ordered Cs0.5K0.5O (space group #15), Ba_K center, 1 in 8
functional: DFT (LDA)
remark: doubtful: it includes the strain energy of another functional's geometry
substitution energy: -0.08 eV

Ba3Ag2 (space group R-3), La substituting for Ba (14-fold site), 1 in 18
functional: DFT-r2SCAN
substitution energy: 0.26 eV

ordered InP0.75As0.25 (space group #25), S_As center, 1 in 4
functional: DFT-PBEsol
substitution energy: 0.05 eV

Be2SnSiAs4 (space group #82), Ga_Be center (site 2 of 2), 1 in 10
functional: DFT-HSE06
remark: doubtful: it includes the strain energy of another functional's geometry
substitution energy: 1.01 eV